Simulation summary

[HSE] Ag4SnSe5, (001)-oriented film, about 8 Å thick, with Zr for the outermost Sn (remark: doubtful): mean density of states in a window of roughly ±0.2 eV centred on EF = 0.302 states/eV per atom